Calculated properties

CH₃CH₂I* dissociation to CH₂CH₂I* + H* on CO/Ru(0001) with 9.8 CO species/nm² (slab area 1.02 × 10⁻¹⁴ cm² per cell) was studied in r2SCAN+rVV10//rev-vdW-DF2 (remark: the same calculation in rev-vdW-DF2 missed its lab check on clean surfaces' barriers; any barrier to entering the layer is left out; only an estimate, as no saddle converged; further bonds break past the saddle), where its energy of the transition state relative to the gas-phase reactant equals -0.47 eV.
Within optB88-vdW//rev-vdW-DF2, Mo(C₆H₆)₂* → Mo(C₆H₆)* + C₆H₆* on Mo(110) with 1.1 C₆H₆/nm² preadsorbed (slab area 1.75 × 10⁻¹⁴ cm² per cell) (remark: the same calculation in rev-vdW-DF2 missed its lab check on clean surfaces' barriers; the barrier may be too high, as the path starts above the reactants' lowest state; a lower path, on which other bonds change too, may exist; the path may rise further; any barrier to entering the layer is left out; only an estimate, as no saddle converged) is found to have an energy of the transition state relative to the gas-phase reactant of -0.05 eV.
Within RPBE//rev-vdW-DF2, the reaction Ta(CH3)3Cl2* → Ta(CH2)(CH3)2Cl2* + H* on Si-terminated TaSi2(10-12) precovered with 17.7 Ta per nm² (1.53 nm² cell) (remark: the layer has a lower arrangement that the search missed) is found to have an energy of the transition state relative to the gas-phase reactant of -3.05 eV and an energy of the transition state less that on the clean surface, both relative to the gas of -4.48 eV.
the decomposition of CH₃CH₂OH* to CH₃CHOH* + H* over Rh(111) in the presence of coadsorbed cyclopentadienyl (Cp) at 1.9 nm⁻² (slab area 1.57 × 10⁻¹⁴ cm² per cell) was studied in rev-vdW-DF2 (remark: this method missed its lab check on clean surfaces' barriers; any barrier to entering the layer is left out), where its energy of the transition state relative to the gas-phase reactant equals -0.01 eV.
the reaction Ni(tmeda)Cl2* → Ni(tmeda)Cl* + Cl* on Al/Ni-terminated NiAl(110) precovered with 5.5 C2H5 per nm² (1.64 nm² cell, tmeda: tetramethylethylenediamine) was studied in RPBE//rev-vdW-DF2 (remark: the layer has a lower arrangement that the search missed; the saddle has no imaginary mode on a rigid slab; the layer rearranges into a higher form than its reference, and a lower one may exist; the search may have missed a lower arrangement of the layer; any barrier to entering the layer is left out; may be bound too weakly, as this method favours another spin), where its energy of the transition state relative to the gas-phase reactant equals 1.65 eV.
Within r2SCAN+rVV10//rev-vdW-DF2, the dissociation of surface-bound SiI₃OC(CH₃)(CHC(CH₃)(O)) into surface-bound acetylacetonate (acac) and SiI₃ on Ni/Si-terminated NiSi(010) (axes b < a < c) (acac: acetylacetonate) (remark: the same calculation in rev-vdW-DF2 missed its lab check; it probably has a faster way to split; only an estimate, as no saddle converged) is found to have an energy of the transition state relative to the gas-phase reactant of -2.89 eV.
Within optB88-vdW//rev-vdW-DF2, the reaction Ir(MeCp)(chd)* → Ir(MeCp)* + chd* on Ir(111) precovered with 5.6 CO per nm² (1.61 nm² cell, chd: 1,3-cyclohexadiene) (remark: the same calculation in rev-vdW-DF2 missed its lab check on clean surfaces' barriers; any barrier to entering the layer is left out; DFT didn't follow the whole path) is found to have an energy of the transition state relative to the gas-phase reactant of -0.44 eV.
Within r2SCAN+rVV10//rev-vdW-DF2, Ni(CO)₄_ad → Ni(CO)₃_ad + CO_ad on H-precovered NiSi₂(111) (Si-term., 5.2 H_ad/nm²) (slab area 1.15 × 10⁻¹⁴ cm² per cell) (remark: the same calculation in rev-vdW-DF2 missed its lab check on clean surfaces' barriers; any barrier to entering the layer is left out) is found to have an energy of the transition state relative to the gas-phase reactant of -0.16 eV.
the reaction Ru(acac)2(CO)2* → Ru(acac)(CO)2* + acac* on Al-terminated RuAl(100) precovered with 1.9 CH3CH(CH2)CH3 per nm² (1.61 nm² cell, acac: acetylacetonate) was studied in RPBE//rev-vdW-DF2 (remark: any barrier to entering the layer is left out; the top lies below the separated reactants or products), where its energy of the transition state relative to the gas-phase reactant equals -1.02 eV.
Within RPBE//rev-vdW-DF2, the elementary step SiCl₄* → SiCl₃* + Cl* on the Si termination of NbSi₂(101̄2) at 16.3 nm⁻² F precoverage (slab area 1.53 × 10⁻¹⁴ cm² per cell) (remark: the layer has a lower arrangement that the search missed; the barrier may be too high, as the path starts above the reactants' lowest state; the surface itself rearranges; counts from the reactant's rearranged layer; the top may be too high, as its layer is in a higher form than the reactant's; may include a further rebuilding of the surface) is found to have an energy of the transition state relative to the gas-phase reactant of 4.70 eV and an energy of the transition state less that on the clean surface, both relative to the gas of 3.72 eV.